Computed values

| Formula | Symmetry | System | Theory | Remark | WF [eV] | lab value |
|---|---|---|---|---|---|---|
| Sn2SbCl | R-3m | (11-20) facet, 6.7 Å thick layer | DFT-PBE | - | 4.24 | - |
| Zr2Te3Se | - | two-dimensional structure | PW91 | doubtful | 4.86 | - |
| HfMoN2 | P-6m2 | (11-20) facet, 7.3 Å thick layer | DFT (LDA) | - | 3.37 | - |
| fcc Co | - | (001) facet, 8.7 Å thick layer | revPBE | - | 4.17 | Co (fcc, Fm-3m): work function 5 eV |
| SrCuZnGe2 | I-4m2 | (100) facet, 4.2 Å thick layer | DFT (LDA) | - | 3.85 | - |
| TaP2 | C2/m | (100) facet, 11.6 Å thick layer | DFT-PBE | - | 3.81 | - |
| CoPd | R-3m | (11-20) surface, 9.2 Å film | DFT-PBEsol | - | 4.53 | - |
| Sn3Ge3H2 | - | two-dimensional structure | DFT (LDA) | - | 4.51 | - |
| SbNbN2Cl2 | R3m | two-dimensional structure, 2 monolayers | DFT-PBE | doubtful | 6.29 | - |
| L11 NiCu | R-3m | (10-10) facet, 5.7 Å thick layer | optB88-vdW | - | 4.89 | - |
| Co2Ni | P-3m1 | (0001) facet, 18.0 Å thick layer | DFT (LDA) | - | 5.52 | - |
| CoNiSi2 | Pmn2_1 | (010) facet, 5.2 Å thick layer | RPBE | - | 4.67 | - |